DFT results

H-capped Si(111) with H bonded 1:1 to the top-layer Si atoms, N atom (in F2N; bonded to 2 F, and to Si of the surface) of reacted NF3 (split into F2N (on Si) and F (on Si)), surface coverage 0.87 nm⁻² | PBEsol ΔSCF on r²SCAN+rVV10 geometries (remark: not checked against measurements; other products may be lower; less sure, as electrons probably drifted into a level that the hole pulls down) | nitrogen 1s core-electron binding energy shift (ΔCEBE) from N bonded to 3 F in gaseous NF₃: -7.64 eV
Al₀.₂₅Ga₀.₇₅N(0001) with an overlayer of Al₂O₃, N atom (bonded to 4 Ga at 1.93 to 1.95 Å; 1.5 Å into the Al0.25Ga0.75N from the interface at the Ga face (0001) of Al0.25Ga0.75N) in a stack | r²SCAN ΔSCF on HSE06 geometries (remark: atoms' shifts narrowly missed their lab check; one small model of the interface; the glass has partly ordered) | N 1s CLS vs. mean BE inside Al₀.₂₅Ga₀.₇₅N: 0.13 eV
Ru(0001) with one hcp-bound O atom per four top-layer Ru atoms (2×2 periodicity), N atom (bonded to 2 C and Sn; one of 2 alike) of intact adsorbed Sn(NMe2)4, surface coverage 0.99 nm⁻² | PBEsol ΔSCF on r²SCAN+rVV10 geometries (remark: not checked against measurements; at best metastable, as a reacted form is lower; a bond of the surface opens) | vacuum-referenced N 1s binding-energy shift (using the adsorbate-free surface work function) relative to N bonded to 2 C and Sn in gaseous Sn(NMe2)4: -0.95 eV
cubic boron nitride, B self-interstitial, charge -1, atom: N with 3 B at 1.32 to 1.37 Å, 1.3 Å from the defect | HSE06 ΔSCF on r²SCAN geometries (remark: such values missed their lab check) | ΔE_B(N 1s) relative to the perfect crystal: -4.62 eV
surface-hydroxylated m-HfO₂(1̄11) (2.3 OH_t and 2.3 OH_br per nm²), N atom (bonded to H and 2 C, and to Hf of the surface; donating an H bond to O) of intact adsorbed HNMe2, surface coverage 0.76 nm⁻² | PBEsol ΔSCF on r²SCAN+rVV10 geometries (remark: not checked against measurements) | core-level N 1s binding-energy shift (relative to N bonded to H and 2 C in gaseous HNMe2): -0.35 eV
clean CoSi₂(111) surface with Si–Co–Si trilayer termination, N atom (bonded to 2 C and Zr, and to Si of the surface; one of 3 alike) of intact adsorbed Zr(NMe2)4, surface coverage 0.91 nm⁻² | r²SCAN ΔSCF on r²SCAN+rVV10 geometries (remark: not checked against measurements) | N 1s core-electron binding energy shift ΔCEBE relative to N with 2 C and Zr as bonded neighbours in Zr(NMe2)4 vapour, after adding the work function of the surface without the adsorbate: 1.31 eV | initial-state part of the N 1s shift (relative to N bonded to 2 C and Zr in gaseous Zr(NMe2)4, after adding the adsorbate-free surface's work function): 3.38 eV | final-state (screening) part of the N 1s shift (relative to N bonded to 2 C and Zr in gaseous Zr(NMe2)4, after adding the adsorbate-free surface's work function): -2.07 eV
InGaZnO₄ (amorphous, 6.9 surface OH per nm²), N atom (in a molecule with no bond to the surface; bonded to 2 C and Si; accepting an H bond from O) of intact adsorbed SiMe3(NMe2), surface coverage 0.86 nm⁻² | HSE06 ΔSCF on r²SCAN+rVV10 geometries (remark: not checked against measurements; one small patch, and a learned potential made the glass; the surface is metastable, as it has a lower form) | E_B(N 1s) − E_B(N 1s of N bonded to 2 C and one Si in SiMe3(NMe2) gas): -0.07 eV
beta-silicon nitride, N-on-Si antisite defect, charge -3, atom: N with 2 N at 1.48 to 1.62 Å and 1 Si at 1.89 Å, part of the defect | HSE06 ΔSCF on r²SCAN geometries (remark: such values missed their lab check) | N 1s binding energy minus its site-averaged value in the defect-free lattice: -0.67 eV
clean (110) surface of NiAl, N atom (bonded to 2 Ni and 3 Al of the surface) of adsorbed atomic N, surface coverage 1.08 nm⁻² | r²SCAN ΔSCF on r²SCAN+rVV10 geometries (remark: not checked against measurements; a bond of the surface opens) | XPS chemical shift of N 1s vs. N bonded to 3 H in NH₃(g) (adsorbate-free surface work function added): -4.04 eV | nitrogen 1s chemical shift (initial-state part, relative to nitrogen bonded to 3 H in NH₃ vapour, after adding the work function of the surface without adsorbates): 1.65 eV | relaxation contribution to the N 1s chemical shift relative to N bonded to 3 H in the free NH₃ molecule, after addition of the adsorbate-free substrate's work function: -5.69 eV
pseudomorphic Al₀.₂₅Ga₀.₇₅N/GaN(0001), N atom (bonded to 4 Ga at 1.94 to 1.96 Å; 5.0 Å from the defect's centre; 1.0 Å into the GaN from the interface at the N face (000-1) of GaN) at interstitial H (charge -1; 0.3 Å into the Al0.25Ga0.75N from the interface at the N face (000-1) of GaN) in a stack | HSE06 ΔSCF (remark: atoms' shifts narrowly missed their lab check; one small model of the interface; the alloy is an ordered stand-in) | N 1s core-level shift (CLS) referenced to the same atom in the defect-free cell: -0.29 eV
GaN(11̄00) with an overlayer of Si₃N₄, N atom (bonded to 3 Si at 1.76 to 1.78 Å; 5.5 Å into the amorphous Si3N4 from the interface) in a stack | PBEsol ΔSCF on HSE06 geometries (remark: atoms' shifts narrowly missed their lab check; one small model of the interface; includes this model's interface dipole) | N 1s CLS vs. mean BE inside GaN: -0.40 eV | initial-state N 1s binding-energy shift with respect to the average line position in the GaN interior: -1.14 eV | N 1s binding-energy shift due to final-state effects (reference: average line inside the GaN): 0.74 eV
orthorhombic disilicon dinitride oxide (Si₂N₂O) [Cmc2₁, No. 36], B-for-Si substitution complexed with an O vacancy defect, charge -1, atom: N with 1 B at 1.50 Å and 2 Si at 1.73 Å, 1.5 Å from the defect | HSE06 ΔSCF on r²SCAN geometries (remark: such values missed their lab check) | ΔE_B(N 1s) relative to the perfect crystal: -0.59 eV